Relaxed structures from a DFT study of an O vacancy near the interface of amorphous Y2O3 on amorphous SiO2

They can include metastable forms and reference structures, such as a clean host or a free molecule. Learned potentials proposed many of the starting structures, and made any amorphous part.

A periodic cell (O259Si70Y80, charge +2), relaxed in HSE06:
409
Lattice="11 11 0 -11 11 0 0 0 24.2653" pbc="T T T"
Y -9.812 11.956 0.005
Y 1.165 12.015 0.003
Si 1.236 16.949 0.107
Si 1.249 5.908 0.153
Y -1.963 6.679 0.403
Y -1.95 17.733 0.369
O -0.668 2.211 0.509
Y -3.712 9.647 0.464
Y 7.056 9.64 0.487
O -0.643 13.325 0.534
O -0.218 16.333 0.487
O -0.206 5.299 0.553
O -4.054 7.545 0.619
Si -6.726 11.931 0.612
O 1.285 18.489 0.638
O 1.306 7.456 0.664
O 6.932 7.517 0.696
Si 4.187 11.933 0.658
O 2.422 5.212 1.029
O 8.567 11.237 0.973
O -5.309 11.324 1.026
O -2.296 11.267 1.018
O 2.399 16.247 1
Y -5.882 6.682 1.136
Y 5.074 6.676 1.088
O 5.524 11.262 1.198
O -5.511 15.585 1.185
O 5.516 15.582 1.206
O -1.874 8.562 1.444
O -1.895 19.577 1.434
O -7.166 8.377 1.695
O 3.794 8.383 1.719
O -7.726 12.598 1.736
O 3.17 12.642 1.733
O 7.903 14.049 1.692
O -3.085 14.06 1.682
O -10.255 11.081 1.902
O 0.739 11.091 1.886
Y 3.719 14.777 2.035
Y 3.735 3.752 2.085
Y -0.988 3.92 2.226
Y -0.962 15.004 2.226
O -2.413 5.799 2.3
O -2.395 16.815 2.275
O -4.191 9.637 2.594
Y -3.894 12.087 2.635
O 6.805 9.648 2.684
Y 7.093 12.092 2.656
Y -0.91 20.977 2.745
Y 2.043 7.069 2.821
Y -0.895 9.984 2.762
Y 2.034 18.077 2.768
Y -3.384 7.712 3.105
Y 7.62 7.697 3.057
O -5.462 13.69 3.086
O 5.492 13.686 3.089
Y -4.112 4.422 3.191
O 5.838 6.46 3.232
Y -4.1 15.441 3.168
O -5.146 6.438 3.272
Y -9.166 12.087 3.437
O 0.419 2.849 3.534
Y 1.787 12.103 3.452
O 0.391 13.856 3.531
O 3.281 5.204 3.643
Y -6.245 9.427 3.613
Y 4.74 9.45 3.612
O 3.257 16.188 3.622
O 0.693 8.634 3.713
O 0.459 16.756 3.748
O 0.671 19.607 3.691
O 0.503 5.768 3.829
O -2.176 11.494 3.947
O 8.826 11.5 3.958
O -2.262 14.856 4.349
O -2.254 3.79 4.358
O -7.681 7.919 4.431
O -2.008 8.741 4.431
O -7.747 10.741 4.406
O 3.257 10.782 4.399
O -2.019 19.732 4.417
O 3.332 7.952 4.46
O -4.992 11.355 4.459
O 6.008 11.387 4.513
O -8.072 13.545 4.856
O 2.865 13.551 4.895
Y 1.663 4.354 5.025
Y -0.581 7.218 4.982
Y 1.594 15.357 4.98
Y -0.609 18.201 4.957
Y -1.054 2.038 5.085
Y 4.559 6.226 5.128
Y -1.132 13.075 5.064
Y -5.939 13.195 5.147
Y 5 13.206 5.137
Y 4.505 17.2 5.139
O -4.739 8.366 5.217
O 6.227 8.351 5.305
Y 7.532 10.182 5.325
O -10.379 11.355 5.261
O 0.592 11.372 5.3
Y -9.102 9.347 5.365
Y 1.916 9.392 5.392
Y -3.463 10.21 5.355
O -5.038 15.341 5.355
O 5.974 15.296 5.379
O -1.863 6.244 6.438
O -1.891 17.27 6.424
O 0.489 2.989 6.518
Y -3.07 4.427 6.495
O 2.912 5.537 6.476
O 0.354 14.043 6.464
Y -3.12 15.475 6.487
O 2.854 16.476 6.458
O 0.668 7.95 6.607
O -2.827 13.191 6.563
O 0.602 18.95 6.619
Y -8.898 12.377 6.694
Y 2.016 12.5 6.714
O 8.346 13.183 6.678
O -6.693 12.442 7.114
O 4.264 12.479 7.161
Y -4.639 7.894 7.427
O -6.826 8.074 7.355
O 4.132 8.274 7.421
O -4.377 10.39 7.433
O 6.586 10.456 7.448
Y 6.308 7.987 7.519
O -8.852 10.306 7.48
O 2.158 10.431 7.52
Y 2.308 7.055 7.93
Y 2.272 17.983 7.931
O -4.365 5.773 7.971
O -4.418 16.895 7.991
Y 4.385 10.41 8.146
Y 0.015 9.987 8.242
Y -6.672 10.184 8.332
Y -3.421 12.187 8.346
Y 0.058 20.85 8.284
Y -1.07 6.71 8.397
O -2.032 8.845 8.362
Y 7.731 12.141 8.412
Y -1.117 17.682 8.406
Y -0.192 14.244 8.544
O -2.112 19.886 8.48
Y -0.083 3.204 8.585
O -2.048 15.488 8.604
O -1.955 4.436 8.665
O 0.814 5.354 8.681
O 0.736 16.3 8.683
O -1.156 12.11 8.823
O 2.022 13.485 8.756
Y -6.755 13.763 8.802
O -8.923 13.045 8.88
Y 4.155 13.817 8.851
O 9.915 12.042 8.966
O 0.555 8.146 9.126
O 0.549 19.017 9.173
O -4.561 13.878 9.342
O 6.44 13.741 9.421
O -5.148 8.658 9.458
O 5.706 8.786 9.652
Y -3.788 4.881 9.819
Y -3.844 15.921 9.818
O 4.357 11.905 9.928
O -6.425 11.951 9.873
Y -3.212 9.118 10.214
O 2.753 17.814 10.244
O 3.553 4.24 10.316
O -7.779 9.573 10.268
O 0.714 10.684 10.261
O -2.514 6.877 10.352
O 2.712 7.128 10.367
Y 7.727 9.019 10.38
O -10.304 10.442 10.353
O -3.278 11.272 10.423
O -2.468 17.839 10.376
O 7.702 11.263 10.608
Y 1.633 16.008 10.594
Y 1.596 5.29 10.654
O 3.666 14.957 10.727
O 0.371 3.443 10.833
Y -8.471 11.638 10.768
O 0.069 14.205 10.918
Y -1.135 11.811 10.993
O -5.496 5.86 11.086
Y -6.423 7.939 11.079
Y 1.07 8.62 11.091
Y 9.922 11.436 11.073
Y 1.339 19.418 11.092
Y 2.509 11.618 11.194
O 5.352 5.924 11.282
Y 4.524 8.043 11.333
O -0.105 6.567 11.39
Y 5.996 12.513 11.361
O -0.029 17.343 11.411
O 2.958 9.585 11.527
Y -4.916 12.495 11.486
Si 4.439 4.637 11.625
O -1.258 9.508 11.554
Si -1.671 6.505 11.684
Si -1.611 17.288 11.657
O -1.342 20.293 11.654
Si 4.727 15.623 11.796
O -2.293 15.802 11.751
O -2.261 5.003 11.985
O -2.829 13.275 12.121
O -5.664 14.428 12.099
Si 0.04 2.77 12.235
O 5.841 14.52 12.156
O 0.724 1.355 12.317
O -1.693 2.454 12.259
O -4.587 9.018 12.296
O 6.507 8.888 12.536
O -7.004 11.797 12.504
O 0.779 12.381 12.52
Si 0.401 13.931 12.498
O 3.072 5.013 12.645
O 4.264 11.923 12.672
O -7.913 8.272 12.765
Si -2.357 14.595 12.878
O 1.608 14.979 12.872
O -2.025 7.453 12.966
O 3.764 16.254 13.003
O -1.994 18.144 13
Si -1.856 3.89 13.09
Si -1.491 8.991 13.062
Si -1.433 19.664 13.135
O -0.218 3.931 13.363
O -0.853 14.337 13.427
O 0.113 19.561 13.645
O 3.68 7.231 13.691
O -0.009 8.974 13.749
Si -4.16 9.703 13.694
O -4.843 11.22 13.748
O -2.538 9.974 13.765
Si 2.402 16.041 13.845
Si 2.659 5.954 13.896
O 1.2 6.702 13.855
Si 6.967 9.543 13.944
O 8.612 9.632 13.998
O 6.339 11.089 14.008
Si -6.495 11.393 13.955
O -3.228 15.254 14.048
O 1.389 17.3 14.036
Si 4.695 11.265 14.058
O 4.235 9.717 14.213
O -2.819 4.013 14.323
Si -7.518 8.5 14.299
O -6.918 9.963 14.521
Si 0.781 7.996 14.778
Si 0.89 18.663 14.778
O -6.484 7.373 14.859
Si 3.666 8.394 14.869
O -4.392 8.834 15.042
O -6.886 12.463 15.084
O -4.114 6.218 15.234
O 2.639 5.185 15.298
O 2.143 8.682 15.281
O 4.063 12.106 15.263
O 2.694 15.502 15.321
O 2.181 19.459 15.262
O 6.644 8.809 15.366
Si -3.622 15.77 15.511
O -4.257 17.248 15.542
Si -3.549 4.76 15.579
Si -5.059 7.479 15.622
O 0.085 4.38 15.997
O 4.478 7.675 16.033
O -4.763 14.76 15.998
O 6.226 14.809 15.992
O 0.138 15.012 15.951
O 2.081 2.789 16.116
O -0.067 7.71 16.091
O -0.065 18.519 16.053
Si 6.089 7.545 16.218
Si 1.684 4.325 16.303
Si -7.668 12.838 16.438
Si 1.678 14.947 16.45
O -2.323 15.762 16.477
O 2.035 13.388 16.579
O -2.398 4.823 16.718
Si 3.388 12.532 16.661
O -1.513 2.334 16.858
O -1.665 13.242 16.868
Si -1.139 14.759 16.915
Si -1.1 3.889 16.994
O -5.245 7.517 17.243
O -8.253 11.572 17.251
O 7.008 12.606 17.262
Si -5.063 13.939 17.336
Si 6.01 13.897 17.304
O -4.151 12.583 17.374
O 4.477 13.457 17.397
O -6.638 13.668 17.353
O 2.937 11.216 17.47
Si -0.426 18.884 17.589
O -1.923 19.505 17.573
Si -0.368 7.941 17.667
O -1.885 8.451 17.735
O 1.848 4.923 17.805
O 6.235 7.526 17.846
O -6.75 9.544 17.786
O 1.756 15.834 17.807
Si -2.623 12.513 17.949
Si 8.511 12.552 17.896
O -4.154 9.714 18.044
O 9.11 11.079 18.122
O -2.007 11.052 18.183
Si -5.434 8.767 18.271
O 4.331 9.245 18.34
O -0.185 6.547 18.402
O -0.629 15.014 18.439
O -0.304 17.52 18.403
O 0.495 19.948 18.391
O -0.532 4.039 18.502
O 0.574 8.988 18.471
Si -2.642 9.624 18.533
O 6.906 9.862 18.502
Si -7.57 10.756 18.463
Si 8.501 9.657 18.552
O -4.636 14.835 18.616
O 6.394 14.788 18.597
Si 0.565 5.181 18.787
Si 5.775 8.751 18.823
Si 3.522 10.557 18.807
Si 0.464 16.155 18.768
O -6.586 11.781 19.225
O 8.417 13.3 19.332
O 4.538 11.632 19.436
O -2.653 13.288 19.373
O -8.558 10.12 19.553
O -5.488 8.515 19.873
O 2.423 10.106 19.894
Si -3.858 14.225 19.906
Si 7.221 14.243 19.882
Si 1.142 20.229 19.859
Si 1.07 9.23 20
O 8.834 9.168 20.061
O -2.559 9.293 20.113
O 0.969 5.227 20.324
O 0.923 16.242 20.296
O 5.69 8.581 20.442
O 1.411 18.829 20.646
O -3.201 4.462 20.74
Si -6.062 12.199 20.687
O -4.924 13.343 20.724
O 1.303 7.835 20.8
Si 5.054 12.235 20.831
O 6.182 13.376 20.754
O -3.284 15.408 20.814
O 0.206 21.151 20.813
O -0.009 10.083 20.852
O 3.294 6.176 20.985
O 3.316 17.046 21.008
Si 1.704 6.319 21.249
Si 1.736 17.323 21.187
Si -5.592 9.266 21.337
O -5.382 10.874 21.272
O -2.654 17.899 21.347
O -2.602 6.945 21.386
Si -2.748 8.544 21.505
O -7.297 12.812 21.517
Si -2.396 19.472 21.474
O -5.101 6.092 21.578
O 5.718 11.005 21.605
O 3.774 12.881 21.554
O 5.857 6.08 21.662
Si -3.552 5.668 21.752
Si 5.835 9.423 21.842
Si -3.595 16.649 21.788
O -6.882 8.898 22.115
Si 4.339 5.83 22.171
O -4.177 8.913 22.188
Si 4.411 16.831 22.178
O 7.414 9.205 22.306
Si -0.336 10.06 22.447
Si -0.166 21.009 22.389
O -6.71 15.234 22.49
O -1.14 19.679 22.481
O -1.633 9.024 22.616
O 4.44 15.234 22.574
O 1.34 17.093 22.729
O 1.312 6 22.769
Si -7.407 13.799 22.798
Si 3.649 13.842 22.849
O 10.131 11.333 23.033
O -0.805 11.498 23.052
O 5.051 9.078 23.163
O -3.219 5.234 23.265
O 1 9.789 23.256
O -9.863 9.884 23.26
O -3.008 12.873 23.323
O 8.001 12.892 23.28
O -3.235 16.248 23.3
O 3.948 6.724 23.432
O 2.175 2.745 23.459
O 2.214 13.809 23.473
O 4.09 17.689 23.48
Y -8.083 8.766 23.904
O -6.287 13.24 23.922
Y 2.906 8.802 23.997
O 4.724 13.216 23.989
O -7.684 10.935 24.108
O 3.212 10.989 24.09
Si 9.193 12.269 24.118
Y -4.207 14.413 24.116
Y 6.801 14.419 24.103
Si -1.773 12.362 24.169

A periodic cell (O259Si70Y80, charge +1, net moment 1 μB), relaxed in HSE06:
409
Lattice="11 11 0 -11 11 0 0 0 24.2653" pbc="T T T"
Y -9.809 11.958 0.015
Y 1.168 12.011 0.001
Si 1.231 5.897 0.144
Si 1.249 16.941 0.102
Y -1.978 6.679 0.411
Y -1.94 17.737 0.391
O -0.657 2.218 0.521
O -0.227 5.301 0.55
Y -3.718 9.646 0.479
Y 7.075 9.646 0.493
O -0.638 13.321 0.533
O -0.207 16.333 0.487
O -4.065 7.547 0.629
Si -6.73 11.934 0.629
Si 4.197 11.938 0.627
O 1.301 18.481 0.631
O 1.302 7.446 0.653
O 6.947 7.519 0.699
O 2.394 5.19 1.024
O 8.583 11.24 0.989
O -5.318 11.319 1.047
O -2.307 11.277 1.002
O 2.417 16.234 0.984
Y -5.89 6.669 1.14
Y 5.085 6.692 1.079
O 5.557 11.3 1.15
O -5.514 15.599 1.177
O 5.506 15.568 1.222
O -1.878 8.569 1.445
O -1.895 19.585 1.445
O -7.162 8.378 1.691
O 3.782 8.371 1.728
O -7.738 12.607 1.742
O 3.182 12.639 1.711
O 7.902 14.046 1.71
O -3.09 14.073 1.669
O -10.255 11.079 1.907
O 0.752 11.08 1.884
Y 3.732 3.76 2.078
Y 3.721 14.77 2.075
Y -0.95 15.007 2.24
Y -0.989 3.937 2.252
O -2.42 5.809 2.311
O -2.387 16.827 2.299
O -4.185 9.643 2.605
Y -3.886 12.099 2.634
O 6.779 9.645 2.671
Y 7.081 12.088 2.669
Y 2.039 7.057 2.821
Y -0.884 9.978 2.77
Y 2.038 18.083 2.769
Y -0.915 20.989 2.757
Y -3.392 7.715 3.117
Y 7.608 7.705 3.075
O -5.471 13.694 3.078
O 5.497 13.685 3.117
Y -4.113 4.427 3.207
O 5.828 6.458 3.234
Y -4.102 15.44 3.168
O -5.151 6.442 3.271
Y -9.181 12.093 3.449
Y 1.812 12.09 3.449
O 0.416 13.849 3.516
O 0.405 2.847 3.55
O 3.268 5.19 3.65
Y -6.251 9.438 3.613
Y 4.741 9.424 3.648
O 3.258 16.211 3.622
O 0.693 8.62 3.717
O 0.458 16.741 3.726
O 0.668 19.606 3.685
O 0.488 5.754 3.819
O -2.171 11.488 3.933
O 8.816 11.499 3.962
O -2.263 14.819 4.326
O -2.247 3.809 4.359
O -7.685 7.937 4.426
O -2.004 8.739 4.438
O -7.754 10.749 4.409
O 3.252 10.755 4.41
O -2.025 19.742 4.421
O 3.321 7.925 4.474
O -4.993 11.363 4.452
O 6 11.376 4.52
O -8.096 13.544 4.872
O 2.899 13.557 4.881
Y -0.614 18.191 4.932
Y 1.64 4.346 5.036
Y -0.582 7.209 4.989
Y 1.605 15.36 4.981
Y -1.082 2.041 5.098
Y 4.547 6.202 5.143
Y -1.106 13.056 5.055
Y -5.967 13.182 5.138
O -4.743 8.37 5.215
Y 5.035 13.216 5.181
Y 4.504 17.224 5.15
O 6.224 8.354 5.298
Y -3.463 10.214 5.347
O -10.397 11.356 5.258
O 0.602 11.367 5.271
Y -9.118 9.353 5.373
Y 1.909 9.374 5.411
Y 7.53 10.192 5.353
O -5.04 15.314 5.352
O 5.971 15.323 5.38
O -1.855 6.243 6.441
O 0.368 14.04 6.444
O 2.836 16.518 6.436
O -1.899 17.241 6.375
O 0.454 2.989 6.535
Y -3.079 4.441 6.513
O 2.91 5.503 6.492
Y -3.11 15.445 6.484
O 0.68 7.909 6.621
O -2.771 13.162 6.575
O 8.245 13.156 6.612
O 0.591 18.921 6.599
Y -8.927 12.387 6.713
Y 2.036 12.494 6.707
O -6.719 12.424 7.109
O 4.272 12.467 7.181
Y -4.643 7.916 7.443
O -6.834 8.098 7.354
O 4.121 8.246 7.437
O -4.364 10.397 7.413
O 6.547 10.438 7.442
Y 6.308 7.977 7.527
O -8.89 10.314 7.482
O 2.145 10.422 7.52
Y 2.254 18.008 7.929
O -4.344 5.806 7.976
Y 2.307 7.014 7.967
O -4.41 16.873 7.968
Y 4.381 10.392 8.179
Y 0.048 9.975 8.308
Y -6.685 10.206 8.328
Y 0.008 20.902 8.31
Y -1.074 6.696 8.412
O -2.024 8.834 8.398
O 8.843 8.856 8.411
Y 7.679 12.145 8.398
Y -3.369 12.151 8.357
Y -1.124 17.694 8.355
Y -0.166 14.237 8.535
Y -0.104 3.204 8.625
O -1.975 4.42 8.631
O -2.032 15.481 8.577
O 0.817 5.324 8.732
O 2.005 13.483 8.704
O 0.727 16.321 8.669
Y -6.73 13.756 8.795
O -1.107 12.078 8.855
O 9.882 12.086 8.929
O -8.921 13.072 8.898
Y 4.139 13.741 8.94
O 0.567 8.111 9.157
O 0.505 19.053 9.167
O -4.527 13.853 9.31
O 6.431 13.74 9.424
O -5.155 8.702 9.464
O 5.708 8.753 9.657
Y -3.797 4.867 9.837
Y -3.815 15.905 9.799
O -6.414 11.955 9.869
O 4.328 11.847 9.969
O 2.718 17.877 10.239
O 3.593 4.199 10.344
Y -3.201 9.071 10.254
O -7.81 9.61 10.256
O -10.352 10.505 10.333
O 0.761 10.631 10.33
O -2.446 17.836 10.338
O -2.479 6.831 10.365
O 2.713 7.065 10.407
Y 7.747 9.029 10.361
O -3.242 11.237 10.439
O 7.692 11.198 10.48
Y 1.601 16.067 10.593
Y 1.611 5.199 10.7
O 3.607 15.055 10.675
Y -8.492 11.658 10.769
O 0.219 3.382 10.906
O 0.082 14.22 10.911
O -5.525 5.927 11.037
Y -1.091 11.772 11.023
Y -6.458 7.984 11.073
Y 1.079 8.538 11.139
Y 9.872 11.631 11.095
Y 1.298 19.482 11.082
O 5.421 5.913 11.227
Y 2.586 11.528 11.324
O -0.092 6.471 11.444
Y 4.557 8.009 11.352
O -0.028 17.389 11.428
Y -4.886 12.478 11.472
Y 6.206 12.584 11.474
Si 4.518 4.632 11.617
O -1.253 9.444 11.574
Si -1.611 17.312 11.639
Si -1.667 6.376 11.701
O 2.962 9.495 11.652
Si 4.67 15.706 11.744
O -2.274 15.816 11.741
O -1.366 20.406 11.664
O -2.277 4.872 11.892
O -2.798 13.275 12.11
O 8.347 13.253 12.09
O -5.556 14.439 12.077
O 5.752 14.598 12.111
O 0.753 1.3 12.322
O -4.599 9.006 12.31
Si 0.548 2.885 12.434
O -6.966 11.823 12.499
O 0.81 12.4 12.531
Si 0.42 13.947 12.486
O 6.497 8.906 12.578
O 3.223 5.05 12.665
O 4.375 11.922 12.722
O -7.94 8.327 12.766
Si -2.22 3.564 12.903
Si -2.338 14.603 12.861
O 1.608 15.011 12.867
O -2.037 7.355 12.966
O 3.722 16.347 12.96
O -2.018 18.198 12.951
Si -1.501 8.892 13.067
Si -1.441 19.714 13.114
O -0.684 3.348 13.395
O -0.838 14.345 13.418
O 0.106 19.58 13.615
O 3.751 7.268 13.723
O -0.014 8.881 13.75
Si -4.161 9.685 13.706
O -2.53 9.891 13.781
O -4.818 11.216 13.752
Si 2.39 16.085 13.832
Si 2.765 5.962 13.91
O 1.278 6.659 13.851
Si 6.983 9.528 13.993
Si -6.471 11.416 13.952
O -3.207 15.273 14.031
O 8.621 9.619 14.051
O 6.394 11.079 14.118
Si 4.763 11.296 14.134
O 1.368 17.327 14.058
O -3.102 3.989 14.164
Si -7.545 8.545 14.3
O 4.242 9.776 14.34
O -6.927 10 14.527
Si 0.81 7.935 14.778
Si 0.869 18.703 14.77
O -6.532 7.405 14.875
Si 3.687 8.417 14.915
O -4.43 8.847 15.064
O -6.851 12.491 15.084
O -4.167 6.234 15.203
O 2.728 5.184 15.309
O 2.146 8.665 15.287
O 4.139 12.188 15.312
O 2.706 15.519 15.295
O 2.149 19.513 15.259
O 6.655 8.759 15.397
Si -3.62 4.748 15.475
Si -3.604 15.744 15.506
Si -5.097 7.483 15.623
O -4.286 17.199 15.588
O 0.139 4.381 15.895
O 0.159 14.993 15.943
O -4.711 14.687 15.975
O 6.151 14.875 16.046
O -0.091 18.561 16.044
O 2.118 2.808 16.145
O -0.025 7.631 16.098
O 4.473 7.667 16.082
Si 1.72 4.349 16.283
Si 6.084 7.513 16.255
Si -7.634 12.849 16.442
Si 1.702 14.968 16.436
O -2.379 4.79 16.526
O -2.3 15.744 16.465
O 2.079 13.419 16.608
Si 3.433 12.567 16.708
O -1.48 2.32 16.8
Si -1.08 3.887 16.857
O -1.641 13.227 16.893
Si -1.114 14.747 16.912
O -5.26 7.51 17.248
O -8.229 11.579 17.242
O 7.025 12.667 17.26
Si -5.027 13.921 17.34
Si 6.016 13.949 17.347
O -4.125 12.562 17.422
O -6.603 13.665 17.37
O 2.965 11.231 17.479
O 4.495 13.475 17.503
Si -0.441 18.904 17.585
O -1.942 19.511 17.588
Si -0.363 7.939 17.652
O -1.867 8.489 17.664
O 1.823 4.986 17.775
O -6.745 9.543 17.79
O 1.768 15.881 17.779
O 6.239 7.508 17.885
Si 8.538 12.581 17.864
O -4.145 9.704 18.049
Si -2.595 12.513 17.988
O 9.093 11.09 18.096
O -1.993 11.052 18.244
Si -5.431 8.762 18.272
O 4.318 9.216 18.346
O -0.552 4.068 18.384
O -0.239 6.573 18.448
O -0.601 15.023 18.431
O -0.307 17.534 18.389
O 0.48 19.965 18.393
O 0.585 8.985 18.454
Si -2.63 9.61 18.526
Si 8.483 9.678 18.549
O 6.886 9.866 18.5
Si -7.563 10.758 18.459
O 6.439 14.826 18.638
O -4.594 14.85 18.596
Si 0.479 16.179 18.75
Si 0.528 5.197 18.753
Si 5.768 8.746 18.837
Si 3.529 10.541 18.811
O -6.58 11.776 19.229
O 8.475 13.322 19.309
O -2.621 13.314 19.398
O -8.565 10.132 19.543
O 4.574 11.578 19.452
O -5.485 8.512 19.875
O 2.42 10.099 19.892
Si -3.839 14.248 19.904
Si 7.272 14.231 19.895
Si 1.136 20.245 19.858
Si 1.07 9.216 19.99
O -2.533 9.209 20.09
O 8.819 9.211 20.067
O 0.941 5.204 20.294
O 0.941 16.262 20.277
O 5.682 8.6 20.458
O 1.408 18.847 20.648
Si -6.035 12.198 20.68
O 6.242 13.318 20.733
O -4.918 13.362 20.701
O -3.167 4.426 20.797
O 1.299 7.814 20.782
O -0.006 10.071 20.845
Si 5.07 12.226 20.832
O -3.289 15.436 20.816
O 0.207 21.168 20.817
O 3.272 6.137 20.985
O 3.328 17.082 20.996
Si 1.679 6.29 21.233
O -5.324 10.881 21.249
Si 1.745 17.34 21.18
Si -5.569 9.277 21.332
O -2.678 17.93 21.334
O -2.578 6.913 21.439
Si -2.73 8.515 21.508
O -7.267 12.789 21.53
O 3.79 12.925 21.5
Si -2.407 19.5 21.473
O -5.087 6.078 21.565
O 5.84 6.091 21.67
O 5.668 11.007 21.676
Si -3.546 5.644 21.782
Si -3.605 16.676 21.79
Si 5.82 9.422 21.869
O -6.863 8.943 22.119
Si 4.323 5.816 22.174
O -4.159 8.902 22.178
Si 4.42 16.845 22.166
O 7.408 9.229 22.315
Si -0.331 10.059 22.441
Si -0.163 21.017 22.393
O -6.693 15.218 22.49
O -1.146 19.693 22.477
O -1.622 9.02 22.611
O 4.418 15.254 22.564
O 1.352 17.09 22.721
O 1.282 5.978 22.755
Si -7.394 13.785 22.801
Si 3.637 13.853 22.817
O 10.14 11.34 23.045
O -0.804 11.498 23.043
O 5.052 9.034 23.188
O -3.249 5.222 23.305
O 1.003 9.791 23.251
O -9.858 9.882 23.261
O -2.997 12.898 23.307
O 8.011 12.891 23.294
O -3.232 16.274 23.299
O 2.181 2.736 23.443
O 3.919 6.702 23.436
O 2.196 13.79 23.421
O 4.11 17.713 23.464
Y -8.072 8.771 23.902
O -6.282 13.24 23.939
O 4.712 13.223 23.95
Y 2.899 8.794 24.006
O -7.685 10.939 24.121
O 3.222 10.982 24.076
Si 9.203 12.275 24.135
Y -4.204 14.43 24.109
Y 6.793 14.398 24.13
Si -1.771 12.369 24.158
